Computed values

r²SCAN+rVV10 gives orthorhombic Cl<sub>5</sub>K<sub>2</sub>RbTl<sub>2</sub> [Immm] a K quadrupolar coupling constant C<sub>Q</sub> (absolute value) of 0.605 MHz, a highest K NQR frequency of 0.327 MHz, an EFG tensor eigenvalue V<sub>zz</sub> for Tl of -1.33 ×10²¹ V/m² and an electric field gradient asymmetry η at the thallium nucleus of 0.74.
r2SCAN predicts that HgMn4PaS8 [R3m] has a resistivity × MFP, worst axis of 194 ×10⁻¹⁶ Ω m² and a transport spin polarisation of 100 %.
r2SCAN predicts that MgPd14Ga [P4/mmm] has a N(E<sub>F</sub>) of 1.13 per eV per atom.
r²SCAN+rVV10 predicts that PaHSe2 [R3m] has a ∂E<sub>g</sub>/∂p of -59.5 meV/GPa, a calculated volume deformation potential of the band gap a<sub>V</sub> of 1.85 eV, a calculated slope of the minimum direct gap vs. ln(V/V<sub>0</sub>) of 1.57 eV and a bulk modulus (K) of 31.1 GPa.
r2SCAN predicts that tetragonal AlCGaSc<sub>2</sub> [P4/mmm] has an unscreened intraband plasma energy of 2.28 eV, a ħω of the lowest plasmon of 14.77 eV, a fraction of incident sunlight absorbed by an opaque specimen of 46 %, a visible light transmission (VLT) through a 10 nm film of 24 %, a width of the energy range where the principal components of Re ε differ in sign of 0.00 eV and an average interband ε₂ between 800 and 2500 nm of 33.
r²SCAN+rVV10 predicts that triclinic C<sub>15</sub>H<sub>9</sub>F<sub>5</sub>N<sub>2</sub>O<sub>2</sub> [P-1] has a m<sub>e</sub>*[100] of 3.2 mₑ.
r²SCAN+rVV10 gives SnS2 [R-3m] a volume per atom of 23.3 Å3/atom.
r²SCAN+U shifted to the HSE06 gap gives orthorhombic F<sub>5</sub>FeLi<sub>2</sub> [Cmcm] a refractive index for 589 nm light polarised parallel to the a-axis of 1.45, a refractive index n<sub>b</sub> at 589 nm of 1.46 and a refractive index n<sub>c</sub> at 589 nm of 1.49.
r2SCAN predicts that cubic CaGaInMg [F-43m] has an elastic stiffness C11 of 62.3 GPa, an elastic stiffness C12 of 33.6 GPa and an elastic stiffness C44 of 12.1 GPa.
r2SCAN predicts that monoclinic Au<sub>8</sub>Ga<sub>2</sub>In<sub>3</sub> [C2/m] has a calculated E<sub>g</sub>^SOC of 0.00 eV.
r2SCAN gives monoclinic AgCu<sub>3</sub> [C2/m] a real dielectric function ε<sub>1</sub>(633 nm) of -11 and an imaginary part of the dielectric constant at a wavelength of 633 nm of 6.3.
r2SCAN predicts that orthorhombic B<sub>4</sub>Ca<sub>2</sub>CoIr<sub>2</sub>Rh<sub>2</sub> [Fmmm] has an Im ε<sub>inter</sub> at ħω = 0.5 eV of 15, an Im ε<sub>inter</sub> at ħω = 0.75 eV of 14, an Im ε<sub>inter</sub> at ħω = 1 eV of 20, an Im ε<sub>inter</sub> at ħω = 1.25 eV of 21, an Im ε<sub>inter</sub> at ħω = 1.5 eV of 22 and an Im ε<sub>inter</sub> at ħω = 2 eV of 19.
r2SCAN predicts that tetragonal AlHfZn<sub>2</sub> [P4/mmm] has an Im ε<sub>inter</sub> at ħω = 3 eV of 15 and an Im ε<sub>inter</sub> at ħω = 5 eV of 12.
r²SCAN+rVV10 shifted to the HSE06 gap gives triclinic C<sub>12</sub>H<sub>11</sub>ClN<sub>4</sub>O [P-1] a direct absorption onset at α = 1 μm⁻¹ of 3.65 eV, a calculated offset of the absorption onset above the band gap of 0.04 eV, a direct absorption onset at α = 10 μm⁻¹ of 3.75 eV, a linear absorption coefficient (direct transitions, 589 nm) of 0.00 per μm and an ideal solar cell efficiency for a 0.5 μm thick absorber with direct absorption only of 0.7 %.
r2SCAN predicts that orthorhombic Al<sub>3</sub>Au<sub>2</sub>HfPtZr<sub>2</sub> [Amm2] has a formation energy from the elements of -0.87 eV per atom.
r2SCAN gives Mg5Au4Ga4 [I4/m] a plasma frequency of 5.73 eV, a √⟨v_F²⟩ of 8.65 ×10⁵ m/s, an electrical resistivity times electron MFP of 14.1 ×10⁻¹⁶ Ω m², a lowest free-carrier plasma energy of 5.32 eV, an ω<sub>p</sub>,max of 6.47 eV and a ρλ product along the best axis of 11.8 ×10⁻¹⁶ Ω m².
r2SCAN gives tetragonal GaIn<sub>3</sub>Pd<sub>4</sub>Sr<sub>2</sub> [P-4m2] an unscreened intraband plasma energy of 4.72 eV, a minimum unscreened ħω_p over polarizations of 3.27 eV, a ħω of the lowest plasmon of 10.58 eV, a −ε′/ε″ (633 nm) of 1.4, a fraction of incident sunlight absorbed by an opaque specimen of 29 % and a visible light transmission (VLT) through a 10 nm film of 43 %.
r²SCAN+rVV10 gives monoclinic C<sub>10</sub>H<sub>12</sub>N<sub>2</sub>O<sub>10</sub>Zn<sub>2</sub> [P2<sub>1</sub>/c] an electron effective mass m* of 46.00 mₑ.
r²SCAN+U predicts that Ba2PuNbO6 [C2/m] has a calculated band gap E<sub>g</sub> of 1.24 eV.
r²SCAN+U+rVV10 predicts that rhombohedral Br<sub>8</sub>CsMn<sub>2</sub>Pu [R-3] has a convex hull distance ΔE<sub>hull</sub> of 85 meV atom⁻¹, a calculated density of 4.62 g/cm3 and a ΔH<sub>f</sub> (incl. SOC) of -1.549 eV per atom.
r²SCAN+rVV10 gives BaTi3Bi4 [Fmmm] an Im ε<sub>inter</sub> at ħω = 0.5 eV of 8.0, an Im ε<sub>inter</sub> at ħω = 0.75 eV of 14, an Im ε<sub>inter</sub> at ħω = 1 eV of 27, an Im ε<sub>inter</sub> at ħω = 1.25 eV of 30, an Im ε<sub>inter</sub> at ħω = 1.5 eV of 31 and an Im ε<sub>inter</sub> at ħω = 2 eV of 17.
r²SCAN+rVV10 gives C10H15N3O2 [P2/c] a formation energy from the elements of -0.14 eV per atom.
HSE06 predicts that triclinic Cr<sub>2</sub>Cu<sub>3</sub>O<sub>8</sub> [P-1] has a highest Cu on-site moment magnitude within atom-centered spheres of 0.75 Bohr magnetons, a highest Cr on-site moment magnitude within atom-centered spheres of 0.73 Bohr magnetons and a highest O on-site moment magnitude within atom-centered spheres of 0.11 Bohr magnetons.
r2SCAN gives rhombohedral Cs<sub>4</sub>F<sub>12</sub>Mg<sub>3</sub>Pb [R-3m] a formation energy from the elements of -3.32 eV per atom.